DFT results

Crystal  Symmetry  System  Method  Remark  Result
orthorhombic BaNb8O14  #55  -  hybrid DFT (HSE06)  -  calculated least direct gap 0.86 eV
tetragonal rhodium vanadate  #113  -  DFT (r2SCAN)  -  formation energy -1.9 eV per atom
hexagonal FeRuP  #189  (30-32)-oriented surface  DFT (r2SCAN)  -  work function 4.5 eV
rhombohedral ScNbFeAl3  #160  (10-11)-oriented surface  DFT (r2SCAN)  -  surface energy 1.6 J/m²
orthorhombic Hf2Nb3Ge4  #62  (101)-oriented surface  DFT (r2SCAN)  on (101), next to Hf and Nb  barrier to splitting gaseous CH4 in r2SCAN 0.23 eV; barrier to splitting adsorbed CH4 in r2SCAN 0.52 eV; transition-state energy for splitting CH4 in r2SCAN 0.23 eV; energy of CH4's fragments side by side in r2SCAN -0.60 eV
monoclinic IrP3O9  #9  -  DFT (r2SCAN)  -  density 4.53 g/cm³; energy above competing phases 7 meV/atom; cohesive energy 5.23 eV/atom
orthorhombic Ti3TaO3N  #25  -  DFT (r2SCAN)  -  density 7.63 g/cm³; energy above competing phases 47 meV/atom; cohesive energy 6.85 eV/atom; states at Fermi level 0.10 per eV per atom
monoclinic SrY2Al8C8  #10  -  DFT (r2SCAN)  -  volume 14 Å³ per atom
orthorhombic LaPrNi8Ru2  #21  -  DFT (r2SCAN)  4f moments left out  largest atomic moment 1.06 μB; magnetisation 0.40 T; size of the spin polarisation at Fermi level 45 %; lead of parallel spins over the best other order 11 meV per magnetic atom
monoclinic BaAgPO4  #14  -  DFT (r2SCAN)  -  volume 15 Å³ per atom
Cs2Mg2PtTiSb2O12  P2  -  DFT (r2SCAN)  -  volume 15 Å³ per atom
orthorhombic Li10Mg3Zn7N10  #21  (510)-oriented surface  DFT (r2SCAN)  -  ionization energy 3.9 eV
trigonal ScFeOs2Al2  #164  -  r2SCAN, from the Fermi surface  -  mean plasma frequency 3.43 eV
orthorhombic BaYAuTe3  #63  (130)-oriented surface  r2SCAN+rVV10  -  surface energy 0.5 J/m²
cubic Ba4Zn4Ge19  #217  (211)-oriented surface  DFT (r2SCAN)  may be polar  surface energy 0.9 J/m²
orthorhombic NaTaPd6  #59  -  DFT (r2SCAN)  -  shear modulus 52 GPa; Young's modulus 138 GPa